## gaseous Mo(O2CH)2, name: bis(formato)molybdenum
ωB97X-D3(BJ) results
Hirshfeld atomic charge of Mo: 0.61 e
Hirshfeld charge on each formato ligand: -0.30 e
Hirshfeld atomic spin population of molybdenum: 3.69
Hirshfeld spin population on each formato ligand: 0.16

## one Nb atom on suspended single-layer 1H-MoS2 with a pair of neighbouring V_S in the upper face
RPBE on r2SCAN+rVV10 geometries results
remark: not checked against measurements; from below, a trap on the path costs more to leave
permeation barrier through the sheet from the upper side, relative to the adsorption site where the atom lands: 3.50 eV
penetration barrier from below, relative to the landing site: 0.38 eV

## CCHCHCC/Ru(10-15)
rev-vdW-DF2 results
remark: this method missed its lab check
formation energy w.r.t. CH4(g) + H2(g): 4.20 eV

## gaseous WO, name: tungsten monoxide
ωB97X-D3(BJ) results
remark: a ground state's spin is unsure
tungsten–oxygen distance: 1.650 Å

## F_O defect in a-Ga-Zn-O (Ga/Zn = 5/1), at an O site originally bonded to Ga at 1.81 Å, Ga at 1.84 Å, Zn at 2.08 Å, Fermi level at the conduction band minimum, against ½F2 and ½O2
HSE06 (relaxed in HSE06) results
remark: a learned potential made the glass; not checked against measurements; one site in one model
formation energy in charge state +1: 0.36 eV
formation energy in charge state -1: 0.48 eV

## loss of one H atom from adsorbed CCHCHCHCCH2CH2CHO to the Rh(111) surface, leaving CCHCHCHCCH2CH2CO* and H*
optB88-vdW//rev-vdW-DF2 results
remark: the same calculation in rev-vdW-DF2 missed its lab check
energy barrier for the surface reaction from the adsorbed initial state: 0.20 eV

## amorphous In-Ga-Zn oxide (In:Ga:Zn = 10:1:1), Ga atom (bonded to 4 O; to 5 O without the defect; 2.22 Å from the defect) at an O vacancy (charge 0; the missing O was bonded to 2 In and 1 Ga; nearest metals In at 1.7 Å, In at 1.8 Å, Ga at 2.2 Å, In at 3.6 Å and Zn at 3.8 Å)
LAK on r2SCAN geometries results
remark: such values missed their lab check; a learned potential made the glass; it may ionize in a larger cell
gallium-71 quadrupolar coupling C_Q: 15.7 MHz

## t-phase ZrO2 (space group P42/nmc) with 6.25 cation% Ti, clamped to the polar phase's (001) plane at -1% biaxial strain, in its own lowest orientation, one quasi-random Zr30Ti2O64 cell
r²SCAN results
remark: not checked against measurements
shortest lattice parameter of the pseudocubic cell: 5.002 Å
bpc (apc ≤ bpc ≤ cpc): 5.108 Å
longest pseudocubic lattice constant: 5.235 Å

## the gas-phase dissociative ionization e⁻ + GaCl(NEtMe) → GaCl + NEtMe⁺ (rearranged) + 2 e⁻
r2SCAN-D4//ωB97X-D3(BJ) results
remark: not checked against measurements
thermochemical reaction threshold ΔE(0 K): 6.21 eV

## Ge–Ge bond cleavage in the SiGe cluster model GeH(GeH3)(SiH3)-GeH3 by HF2⁻ in aqueous solution, 3 further explicit waters, etchant at 1 mol/L, direct path with no adduct
ωB97M-V/SMD//B3LYP-D4 results
remark: this method missed its lab check
Gibbs free energy of association of the separated reactants into the reactant complex at 25 °C: 30.3 kJ/mol
Gibbs energy of the transition state relative to the separated reactants (Ge-F forms, Ge-Ge breaks and H transfer, 25 °C): 148.6 kJ/mol
G(product complex) − G(separated reactants) at 25 °C: 40.2 kJ/mol

## reactant complex of the gas-phase reaction Si(CH3)2(N(CH3)2)2 + SiH3OH → Si(CH3)2(OSiH3)(N(CH3)2) + HN(CH3)2, singlet; second reactant: a molecular model of a lone silanol, in its smallest model; surface modeled: silica
PBE0-D3(BJ)//ωB97X-D3(BJ) results
remark: not checked against measurements
ΔH(298 K) relative to separated reactants: -38.2 kJ/mol

## the Cu adatom on fcc Cu(100), in a larger cell of 175 sites, ideal cut
r²SCAN results
remark: this method missed its lab check
migration barrier: 0.61 eV

## aqueous reaction HF + H6O10Si6 (SMILES O[Si]12O[SiH]3O[SiH]4O[SiH](O3)O[SiH](O[SiH](O4)O1)O2) → H7FO10Si6 (SMILES O[SiH]1O[SiH]2O[SiH](O1)O[SiH]1O[SiH](O2)O[Si](O)(F)O1), undissociated molecules at 1 mol/L in pure water, no explicit solvent
r2SCAN-D4/SMD//B3LYP-D4 results
remark: checked against only a few measurements; the continuum hydrates HF too weakly
Gibbs free energy change for the reaction at 25 °C: -22.1 kJ/mol

## monoclinic ZrO2 (space group P21/c), vacancy of O next to a vacancy of Zr, charge -1, spin 1/2, on the O site with 3 Zr at a mean 2.09 Å, about C1 symmetry, nucleus: O with 4 Zr at 2.16 to 2.29 Å, 2.76 Å from the atom with the most spin
PBEsol on HSE06 geometries results
remark: this charge is never the stable one
¹⁷O A_iso: -3.72 MHz
oxygen-17 anisotropic hyperfine constant b, defined by A∥ = a + 2b: -4.37 MHz
CQ(¹⁷O): -0.87 MHz
atomic spin population (Voronoi partitioning): 0.025 electrons

## gas-phase reaction Ga(Me-amd) → Ga + Me-amd, Me-amd: N,N'-dimethylacetamidinato
a collision-limit estimate on ωB97M-V//PBE0-D3(BJ) results
remark: not checked against measurements
upper-limit estimate of log10(k∞ / s⁻¹) at T = 200 °C: -22.3
upper-limit estimate of log10(k∞ / s⁻¹) at T = 300 °C: -15.6
upper-limit estimate of log10(k∞ / s⁻¹) at T = 400 °C: -10.8

## diamond-cubic Ge (space group Fd-3m), Rh on Ge's site, net spin 1 μB at charge 0 and 0 μB at charge -1
HISS + one-dimensional multiphonon theory with HSE06 coupling results
remark: from an extrapolated curve; other routes probably dominate; such values missed their lab check badly, and real capture can be far faster
hole-capture cross section of the -1 charge state at 300 K, direct multiphonon process: 2.4e-16 cm²

## anatase TiO2 with 1 Ti replaced by Si in a supercell of 8 formula units, (101) film at 0% biaxial strain, space group P-42m, the ideal anatase cell's axes
DFT-LDA results
remark: the same calculation in PBEsol on the r2SCAN+rVV10 structure missed its lab check
high-frequency dielectric constant along a: 6.42
relative permittivity at optical frequencies for E ∥ b: 6.42
cc component of the high-frequency dielectric tensor ε∞: 6.03

## fluorine-doped silicate glass (SiOF) with 7 at% F (Si36F8O68 supercell), one Cl2 molecule, at one cell's bottleneck, in a ring of 11 Si and 11 O atoms, centred 1.98 Å from the nearest atom of the undisturbed glass, closest contact Cl to F 2.76 Å
rev-vdW-DF2 on r2SCAN+rVV10 geometries results
remark: not checked against measurements; the glass is a bond-switching model
Ea for permeation (highest transition state on the easiest route through the glass vs. the free gas): 1.20 eV
activation energy for diffusion, from the most stable site to the top of the easiest path through the glass: 1.59 eV

## TiF3* on N/Ti-terminated TiN(100)
rev-vdW-DF2 results
remark: this method missed its lab check
surface binding energy of the adsorbate, Eb (negative if bound): -2.68 eV
E_form (ref. Ti(s), HF(g), H2(g)): -5.88 eV

## AgIn2Na3 (space group Fd-3m), r2SCAN structure
GGA-PBEsol results
Fermi velocity averaged over the Fermi surface: 4.03 ×10⁵ m/s

## bare (100) face of TiC, reaction SiMe3(NMe2) → SiMe3* + NMe2* (SiMe3(NMe2) = (dimethylamino)trimethylsilane), 1.21 nm² cell
r2SCAN+rVV10 results
remark: this method missed its lab check on barriers
energy barrier with respect to the adsorbed state: 1.42 eV
energy of the transition state with respect to the separated reactants: 0.33 eV

## gas-phase reaction InMe2(nPr) → InHMe2 + propene
PBE0-D3(BJ) results
remark: not checked against measurements
reaction enthalpy ΔHr at T = 298 K: 100.2 kJ/mol
reaction entropy ΔSr (298 K, 1 bar): 157 J/(mol K)

## one H2S molecule on free-standing monolayer h-BN with a triangular nine-atom hole (six B and three N) whose 9 rim atoms each carry one H
RPBE-D3(0) on r2SCAN+rVV10 geometries results
remark: r2SCAN+rVV10 missed its lab check on the few such cases measured; partly strain, at r2SCAN+rVV10's lattice constant
penetration barrier relative to the physisorption minimum: 0.33 eV

## Ag_2 cluster on the clean α-Al2O3(0001) surface, lowest form found, unreacted with the surface
rev-vdW-DF2 results
remark: the same calculation in r2SCAN+rVV10 missed its lab check; the flat form isn't level
energy per atom to break the cluster up completely into isolated adatoms on the surface: 0.97 eV
energy required to detach a single atom from the cluster onto the bare surface as an isolated adatom: 1.94 eV
formation energy per atom with respect to bulk metal: 1.14 eV
per-atom atomization energy of the supported cluster, to free atoms and the bare surface: 1.63 eV

## gaseous SeHEt, name: ethylhydridoselenium
CCSD(T)//ωB97X-D3(BJ) results
remark: not checked against measurements
adiabatic ionization potential: 8.82 eV

## amorphous HfO2 with a surface OH density of 6.7 nm⁻², C atom (bonded to 3 C) of intact adsorbed benzaldehyde, coverage 0.84 per nm²
r2SCAN ΔSCF on r2SCAN+rVV10 geometries results
remark: its lab check passed, but had no case like this; one small patch, and a learned potential made the glass
C 1s BE (vs. E_vac of the adsorbate-free surface, one-point calibration to experiment): 290.16 eV

## vacancy-compensated Gd-doped Pca2₁ Hf0.5Zr0.5O2, Gd on 6.25% of cation sites and vacancies on 1.56% of O sites, (111) film at -3% biaxial strain, one quasi-random Hf15Zr15Gd2O63 cell, uniform polarization reversal through the tetragonal structure
r2SCAN+rVV10 results
average displacement of the anions with respect to the cations: 0.554 Å
path-averaged effective charge of an anion: -1.97 e

## substitutional N at the O site in amorphous In2O3, at an O site originally bonded to In at 2.09 Å, In at 2.10 Å, In at 2.17 Å
HSE results
remark: a learned potential made the glass; not checked against measurements, and a related check on crystals missed; one site in one model
transition level (+/−) above Ev: 1.57 eV

## diamond cubic Si (space group Fd-3m), Br on Si's site, charge +1
r²SCAN results
remark: rough, as its electronic state depends on the k-points
distance between Br and its nearest Si neighbour: 2.62 Å
k_stretch(Br–Si) for the nearest Si: 0.2 eV/Å²
interatomic distance r between Br and its 2nd–4th closest Si atoms: 2.76 Å
radial force constant kr between Br and each of the 2nd to 4th closest neighbouring Si atoms: -0.2 eV/Å²

## amorphous mixed oxide of indium, gallium and zinc in the atomic proportions 1:1:4, O atom (of a hydroxyl; neighbours Zn at 2.01 Å (which has 4 O), In at 2.19 Å (6 O), Zn at 2.28 Å (5 O); H at 0.974 Å; 0.97 Å from the defect) at an O vacancy holding two H (charge +2; as one H on metal and a hydroxyl; the missing O was bonded to 2 Ga and 1 Zn; nearest metals Ga at 1.8 Å, Zn at 1.9 Å, Ga at 2.0 Å, Ga at 3.2 Å and Ga at 3.4 Å)
r2SCAN ΔSCF results
remark: a learned potential made the glass; without the cell's charged background, about 0.2 eV higher per unit of positive charge
O 1s binding energy relative to the average for oxygen in the defect-free film: 0.85 eV

## wurtzite GaN, nearest-neighbor Vac_Ga–Si_Ga pair, charge 0, spin 1, about C1 symmetry, nucleus: Ga with 4 N at 1.92 to 1.95 Å, 1.92 Å from the atom with the most spin
r2SCAN on HSE06 geometries results
remark: the ground state is unsure
⁶⁹Ga nuclear quadrupole coupling eQV_zz/h: 11.0 MHz
atomic spin population (Voronoi partitioning): -0.007 electrons

## NiSi2 (space group Fm-3m), random distribution of nickel vacancies, 5.8 per 100 lattice sites, or 17% of the Ni sites
r2SCAN on PBEsol geometries results
DOS at EF: 0.28 states/(eV atom)